DFT results

trigonal Ba3O9Tl2U (P-3m1); r2SCAN; energy separation between the two highest valence bands: 0.00 eV
trigonal InK3Np2O9 (P-3m1); r²SCAN+U; energy above the convex hull: 22 meV atom⁻¹; D_calc: 6.35 g/cm^3